DFT results

Cd2 Pb1 Se3 (P3m1, #156) by GLLB-SC → theoretical band gap 1.83 eV